{"compound": "O vacancy near the amorphous SiO2/amorphous InGaZnO4 interface", "system": "5.5 Å into the amorphous SiO2 from interface 1, total charge 0, reaction: Si-Si + H2 → Si-H + H-Si", "method": "r2SCAN", "remark": "one path at one site in one model; may include a change elsewhere in the stack; only H's modes are counted; not checked against measurements", "zero-point correction to the forward barrier (with hydrogen) [eV]": 0.053, "zero-point correction to the forward barrier (with deuterium) [eV]": 0.038, "zero-point correction to the reverse barrier (with hydrogen) [eV]": -0.103, "zero-point correction to the reverse barrier (with deuterium) [eV]": -0.073, "zero-point correction to the reaction energy (with hydrogen) [eV]": 0.157, "zero-point correction to the reaction energy (with deuterium) [eV]": 0.111}
{"compound": "isolated neutral C–K atom pair", "system": "lowest-energy state found, separate α and β spatial orbitals", "method": "scalar-relativistic r²SCAN", "net number of unpaired spins (0.35 Å apart)": 1, "net number of unpaired spins (0.4 Å apart)": 1, "net number of unpaired spins (0.45 Å apart)": 1, "net number of unpaired spins (0.5 Å apart)": 1, "net number of unpaired spins (0.6 Å apart)": 1, "net number of unpaired spins (0.7 Å apart)": 1}